{"formula": "CdCoC2O6", "sg": "R-3", "xc": "DFT-PBE", "net magnetic moment μ [Bohr magnetons per atom]": 0.30}
{"formula": "Ni", "case": "(001) facet, 3.5 Å film", "xc": "DFT-PBE", "net magnetic moment μ [Bohr magnetons per atom]": 0.68}
{"formula": "bcc Fe", "sg": "Im3̄m", "case": "(111) facet, 12.2 Å film", "xc": "PW91", "net magnetic moment μ [Bohr magnetons per atom]": 2.50}
{"formula": "SrCu2B2O6", "sg": "I4/mcm", "xc": "hybrid DFT (HSE06)", "remark": "not the ground state", "net magnetic moment μ [Bohr magnetons per atom]": 0.18}
{"formula": "L10-ordered MnGa", "xc": "AM05", "net magnetic moment μ [Bohr magnetons per atom]": 1.28}
{"formula": "ordered Hf₀.₂₅Ti₀.₇₅", "case": "(0001) slab, about 9 Å thick, with In for the outermost Hf", "xc": "DFT-PBEsol", "net magnetic moment μ [Bohr magnetons per atom]": 0.20}
{"formula": "Mn₂Nb₂O₇", "sg": "C2/m", "xc": "DFT-PBEsol", "remark": "not the ground state", "net magnetic moment μ [Bohr magnetons per atom]": 0.91}
{"formula": "tetrataenite (NiFe)", "xc": "DFT-PBEsol", "net magnetic moment μ [Bohr magnetons per atom]": 1.60, "experiment": "Fe0.5Ni0.5 (alloy, Fm-3m): saturation moment per atom 1.56 μB (single crystal, 300 K, disordered, volume magnetization)"}
{"formula": "TiRuO₄", "sg": "Cmmm", "xc": "DFT-PBEsol", "net magnetic moment μ [Bohr magnetons per atom]": 0.17}
{"formula": "Cs₂NiO₂", "sg": "I4/mmm", "case": "(110) facet, 12.3 Å film", "xc": "PBE+U", "net magnetic moment μ [Bohr magnetons per atom]": 0.40}
{"formula": "Fe₂PtPd", "sg": "Pmmm", "case": "(110) facet, 8.7 Å film", "xc": "DFT (LDA)", "net magnetic moment μ [Bohr magnetons per atom]": 1.67}
{"formula": "MgMnGe", "case": "(001) slab, about 13 Å thick, with Ga for the outermost Mg", "xc": "DFT-PBE", "net magnetic moment μ [Bohr magnetons per atom]": 0.75}
{"formula": "fcc CoH", "xc": "vdW-DF-cx", "net magnetic moment μ [Bohr magnetons per atom]": 0.55}
{"formula": "FeF2", "sg": "P42/mnm", "case": "(001) surface, 7.1 Å film", "xc": "DFT-PBEsol", "remark": "not the ground state", "net magnetic moment μ [Bohr magnetons per atom]": 1.33}
{"formula": "rutile-type VF₂", "case": "(001) facet, 8.2 Å film", "xc": "DFT-PBE", "net magnetic moment μ [Bohr magnetons per atom]": 1.00}
{"formula": "Cs₂NaFeF₆", "sg": "Fm3̄m", "case": "(110) facet, 6.1 Å film", "xc": "LDA+U", "net magnetic moment μ [Bohr magnetons per atom]": 0.50}